| formula | symmetry | system | functional | density of states within about 0.4 eV of the Fermi energy [states/eV per atom] |
|---|---|---|---|---|
| rhombohedral Sb | R-3m | neutral N interstitial, under -2% of biaxial strain in the (0001) plane, 32-atom cell | PBEsol | 0.312 |